## CdUNAs (space group R3̄m, rhombohedral)
HSE06 results
remark: doubtful: it includes the strain energy of another functional's geometry
formation energy: -0.93 eV/atom

## Ti4MoWAl6 (space group C2/m)
r2SCAN-L results
formation energy: -0.35 eV/atom

## Al₉Mo₂Nb (space group Fmmm, orthorhombic)
rev-vdW-DF2 results
formation energy: -0.32 eV/atom

## Pb₄SrSe₅ (space group Immm, orthorhombic)
HSE06 results
formation energy: -0.94 eV/atom

## PtCuMoTa (space group Pmmm, orthorhombic)
LDA results
formation energy: -0.21 eV/atom

## Li₃Ca₂ (space group P3̄m1, trigonal)
WC results
formation energy: 0.13 eV/atom

## Mg₂AsI (space group R3m, rhombohedral)
MACE-MPA-0 (machine-learned potential) results
formation energy: -0.72 eV/atom

## PtSrGe₂ (space group R3̄m, rhombohedral)
r2SCAN results
formation energy: -0.75 eV/atom